First-principles data

* Al(CH3)I adsorbed on Al/Cu-terminated θ-CuAl2(101): RPBE//rev-vdW-DF2 (remark: the same calculation in rev-vdW-DF2 missed its lab check) formation energy referenced to solid Al and gas-phase CH4, HI and H2 -0.78 eV
* interstitial oxygen in amorphous indium gallium zinc oxide (In:Ga:Zn = 2:1:2), site adopting a peroxide structure at charge 0, where one O sits 2.12 Å from Ga and 2.23 Å from In, and the other 1.94 Å from Ga and 1.97 Å from Zn, electron chemical potential at the CBM, energies relative to ½O2: HSE06 (relaxed in HSE06) (remark: a learned potential made the glass; not checked against measurements, and a related check on crystals missed; one site in one model; includes a lasting rearrangement of the glass; the glass itself moved as HSE06 relaxed it) formation energy at charge -1 0.48 eV
* atomic Si adsorbed on Ni-terminated δ-Ni2Si(100) (axes b < a < c) precovered with 13.4 Si per nm², A = 1.05 nm²: RPBE//rev-vdW-DF2 (remark: the same calculation in rev-vdW-DF2 missed its lab check on clean surfaces) ΔE_form (ref. SiH4(g) and H2(g)) 0.04 eV
* NH2NH on the (110) surface of molybdenum precovered with 1.8 CH2CHCHCH2 species per nm², A = 1.12 nm²: optB88-vdW//rev-vdW-DF2 (remark: the same calculation in rev-vdW-DF2 missed its lab check on clean surfaces; the layer has a lower arrangement that the search missed) ΔE_form (ref. NH3(g) and H2(g)) -0.06 eV, E_ads − E_ads(clean surface), positive if weaker 0.34 eV
* H interstitial close to the Ge(110)/GeO2 interface, 0.9 Å into the amorphous GeO2 from interface 2, bonded to 1 O at charge +1, bonded to 1 O at charge -1, Fermi level at the VBM of Ge, against H2 molecules: HSE06 (remark: one site in one model; includes a wider rearrangement of the stack; the H stays a proton, with its electrons on the stack's own atoms; not checked against measurements) formation energy of the defect with charge q = -1 0.97 eV
* Hf(NH)Br3 adsorbed on Hf/N-terminated HfN(100): optB88-vdW//rev-vdW-DF2 (remark: the same calculation in rev-vdW-DF2 missed its lab check) formation energy referenced to solid Hf and gas-phase HBr, NH3 and H2 -9.65 eV
* NH on Si-precovered (14.4 Si/nm²) Ru/Si-terminated CsCl-type RuSi(110), A = 0.97 nm²: RPBE//rev-vdW-DF2 (remark: the same calculation in rev-vdW-DF2 missed its lab check on clean surfaces) ΔE_form (ref. NH3(g) and H2(g)) -0.19 eV, E_ads − E_ads(clean surface), positive if weaker -0.68 eV
* an interstitial O2 molecule in amorphous In-Ga-Zn oxide (In:Ga:Zn = 2:1:3), at a site beside a void where it rests at charge 0 as a triplet O2 molecule, with O bonded to Zn at 2.36 Å, Zn at 2.43 Å, and O bonded to Zn at 2.20 Å, Fermi level at the conduction band minimum, against O2 gas: r2SCAN (remark: a learned potential made the glass; not checked against measurements, and a related check on crystals missed; without dispersion; one site in one model; includes a lasting rearrangement of the glass) formation energy at charge -2 0.34 eV
* CH2CC/RuAl(110) with mixed Al/Ru termination: optB88-vdW//rev-vdW-DF2 (remark: the same calculation in rev-vdW-DF2 missed its lab check) ΔE_form (ref. CH4(g) and H2(g)) 3.54 eV
* interstitial H near the interface of amorphous HfO2 on amorphous In3GaZn2O8, 6.3 Å into the amorphous In3GaZn2O8 from interface 1, bonded to 1 O at charge +1, bonded to 2 In at charge -1, Fermi level at the VBM of amorphous In3GaZn2O8, against H2 molecules: HSE06 (remark: one site in one model; its depth differs with its charge; not checked against measurements) formation energy of the defect with charge q = +1 -2.86 eV
* vacant O site near the junction of HfO2 with the (001) surface of Ge, 4.4 Å into the amorphous HfO2 from interface 2, the lower (001) face of Ge against HfO2, at a site bonded to 3 Hf, Fermi level at the VBM of Ge, against O2 molecules: r2SCAN (remark: one site in one model; a lower structure may be missing; not checked against measurements) formation energy of the defect with charge q = +2 3.34 eV
* H adsorbed on the Al/Co-terminated (110) surface of CoAl with 7.7 preadsorbed Cl atoms per nm², A = 0.91 nm²: optB88-vdW//rev-vdW-DF2 (remark: the same calculation in rev-vdW-DF2 missed its lab check on clean surfaces) ΔE_form, H2(g) reference -0.45 eV, E_ads − E_ads(clean surface), positive if weaker 0.22 eV
* C_i point defect near the SiO2-on-Si3N4 interface, 1.3 Å into the amorphous SiO2 from interface 2, bonded to 1 N + 1 O + 1 Si at charge +2, bonded to 1 O + 2 Si at charge -2, Fermi level at the VBM of amorphous Si3N4, against graphite: r2SCAN (remark: one site in one model; the defect moves or rebonds away from this site; not checked against measurements) formation energy of the defect with charge q = 0 2.69 eV
* H interstitial close to the Si(001)/HfO2 interface, 0.8 Å into the amorphous HfO2 from interface 2, the lower (001) face of Si against HfO2, bonded to 1 O at charge +1, bonded to 2 Hf at charge -1, Fermi level at the VBM of Si, against H2 molecules: r2SCAN (remark: one site in one model; not checked against measurements) formation energy of the defect with charge q = +1 -0.34 eV
* ZrF adsorbed on Si-terminated ZrSi2(021) (axes c < a < b): optB88-vdW//rev-vdW-DF2 (remark: the same calculation in rev-vdW-DF2 missed its lab check) E_f [reference phases: Zr(s), HF(g), H2(g)] -2.83 eV
* an O vacancy near the interface of amorphous Al2O3 on monolayer MoS2, 4.4 Å into the amorphous Al2O3 from interface 1, at a site bonded to 3 Al, Fermi level at the VBM of monolayer MoS2, against O2 molecules: HSE06+D3(BJ) (remark: one site in one model; not converged with the cell's size; not checked against measurements) formation energy of the defect with charge q = +1 4.38 eV, formation energy of the defect with charge q = 0 6.79 eV
* adsorbed AlH(CH3) on Me-amd-precovered (3.0 nm⁻²) Al/Ni-terminated NiAl(110), 1.64 nm² cell, Me-amd: N,N'-dimethylacetamidinate: r2SCAN+rVV10//rev-vdW-DF2 (remark: the same calculation in rev-vdW-DF2 missed its lab check on clean surfaces) formation energy referenced to solid aluminum and CH4 gas -0.65 eV
* interstitial oxygen in amorphous indium gallium zinc oxide (In:Ga:Zn = 4:2:3), at a site where it rests at charge 0 as a peroxide ion, with O bonded to Ga at 1.96 Å, Zn at 2.07 Å, and O bonded to Zn at 2.19 Å, In at 2.29 Å, In at 2.37 Å, Fermi level at the conduction band minimum, against ½O2: HSE06 (remark: a learned potential made the glass; not checked against measurements, and a related check on crystals missed; one site in one model) formation energy at charge -2 -0.13 eV
* cyclo[C(CH3)CHCCHCH] adsorbed on Al-terminated D0₂₃-ZrAl3(110): rev-vdW-DF2 (remark: this method missed its lab check) ΔE_form (ref. CH4(g) and H2(g)) 5.88 eV
* interstitial O in amorphous In-Zn oxide (In:Zn = 1:1), at a site where it rests at charge 0 as a peroxide ion, with O bonded to Zn at 1.99 Å, In at 2.13 Å, Zn at 2.46 Å, and O bonded to Zn at 1.94 Å, In at 2.42 Å, Fermi level at the conduction band minimum, against ½O2: HSE06 (remark: a learned potential made the glass; not checked against measurements, and a related check on crystals missed; a single hole may be bound too weakly; one site in one model; a lower form of another sort isn't counted) formation energy at charge -1 0.50 eV
* NH2 adsorbed on Ru(10-15) precovered with 8.9 NH per nm², 1.35 nm² cell: optB88-vdW//rev-vdW-DF2 (remark: the same calculation in rev-vdW-DF2 missed its lab check on clean surfaces) ΔE_form (ref. NH3(g) and H2(g)) -0.64 eV, E_ads − E_ads(clean surface), positive if weaker 0.65 eV
* an O vacancy near the interface of Al2SiO5 on GaN(0001), 4.0 Å into the amorphous Al2SiO5 from interface 1, the Ga face, (0001), of GaN against Al2SiO5, at a site bonded to 2 Al + 1 Si, Fermi level at the VBM of GaN, against O2 molecules: HSE06 (remark: one site in one model; a nearby site is lower; a lower state of another sort isn't counted; includes a wider rearrangement of the stack; a lower structure may be missing; not checked against measurements) formation energy of the defect with charge q = +2 0.45 eV
* N on O's site in amorphous Ga-Zn oxide (Ga:Zn = 1:1), at an O site originally bonded to Ga at 1.86 Å, Ga at 1.87 Å, Zn at 1.93 Å, Fermi level at the conduction band minimum, against ½N2 and ½O2: r2SCAN (remark: a learned potential made the glass; not checked against measurements, and a related check on crystals missed; one site in one model) formation energy at charge -1 3.52 eV
* O-site vacancy in amorphous quaternary In–W–Zn–O, In:W:Zn = 3:1:2, site-averaged, Fermi level at the conduction band minimum (n-type limit), ½O2 reference: DD-PBE0 (remark: a learned potential made the glass; not checked against measurements; single trapped electrons weren't searched, and may be lower in hybrids; some of its traps are shallow in r2SCAN, and may ionise in a larger cell; at some sites another trap is over 1 eV lower) formation energy at charge 0 3.38 eV
* H_i near the a-La2O3/a-HfO2 interface, host a-La2O3, depth from interface 1: 0.7 Å, bonded neighbors: 1 O at q = +1, 1 Hf and 2 La at q = -1, Fermi level: VBM of a-La2O3, reservoir: H2 molecules: r2SCAN (remark: one site in one model; its depth differs with its charge; not checked against measurements) formation energy of the defect with charge q = +1 -1.63 eV
* carbon interstitial (C_i) in the vicinity of the SiO2–4H-SiC(1-100) interface, 1.0 Å into the amorphous SiO2 from interface 2, bonded to 1 C + 1 O at charge +2, bonded to 1 C + 1 O + 1 Si at charge -2, Fermi level at the VBM of 4H-SiC, against graphite: HISS (remark: one site in one model; not checked against measurements) formation energy of the defect with charge q = +2 0.28 eV, formation energy of the defect with charge q = +1 0.82 eV, formation energy of the defect with charge q = -1 5.64 eV
* single F-for-O substitution in an amorphous oxide with cation composition In:Ga:Zn = 10:1:1, for EF at the conduction band minimum and ½F2 and ½O2 reservoirs, at the oxygen site formerly bound to gallium at 1.86 and 1.87 Å and zinc at 1.97 Å: HSE06 (remark: a learned potential made the glass; not checked against measurements; one site in one model; includes a lasting rearrangement of the glass) formation energy at charge +1 -1.78 eV
* N-on-O substitutional defect near the amorphous HfO2/amorphous InGaZn4O7 heterointerface, 0.8 Å into the amorphous InGaZn4O7 from interface 2, at a site bonded to 1 Hf + 1 In + 2 Zn, Fermi level at the VBM of amorphous InGaZn4O7, against N2 molecules and O2 molecules: r2SCAN (remark: one site in one model; includes a wider rearrangement of the stack; not converged with the cell's size; not checked against measurements) formation energy of the defect with charge q = +4 -0.37 eV, formation energy of the defect with charge q = +3 1.00 eV, formation energy of the defect with charge q = +2 2.06 eV
* H interstitial near where Si3N4 meets the (1-100) face of GaN, 4.6 Å into the amorphous Si3N4 from interface 2, bonded to 1 N at charge +1, bonded to 1 Si at charge -1, Fermi level at the VBM of GaN, against H2 molecules: HSE06 (remark: one site in one model; not checked against measurements) formation energy of the defect with charge q = +1 -3.32 eV, formation energy of the defect with charge q = 0 2.78 eV, formation energy of the defect with charge q = -1 4.38 eV
* interstitial oxygen in amorphous indium gallium zinc oxide (In:Ga:Zn = 1:1:2), site hosting a peroxide anion at net defect charge 0, cation–O distances 1.93 Å (Ga) and 2.04 Å (Zn) for one atom, 1.89 Å (Ga) and 1.97 Å (Zn) for the other, electron chemical potential at the CBM, ½O2 reference state: DD-PBE0 (remark: a learned potential made the glass; not checked against measurements, and a related check on crystals missed; one site in one model) formation energy at charge -2 -2.55 eV
* Cl on O's site in amorphous In-Zn oxide (In:Zn = 1:5), mean over sites, Fermi level at the conduction band minimum, against ½Cl2 and ½O2: HSE06 (relaxed in HSE06) (remark: a learned potential made the glass; not checked against measurements; some sites trap no further electrons) formation energy at charge +1 1.09 eV
* interstitial O in amorphous In-Zn oxide (In:Zn = 2:1), at a site where it rests at charge 0 as a peroxide ion, with O bonded to In at 2.26 Å, In at 2.31 Å, In at 2.34 Å, and O bonded to In at 2.22 Å, In at 2.33 Å, Zn at 2.47 Å, Fermi level at the conduction band minimum, against ½O2: HSE06 (remark: a learned potential made the glass; not checked against measurements, and a related check on crystals missed; one site in one model; includes a lasting rearrangement of the glass) formation energy at charge -2 -0.77 eV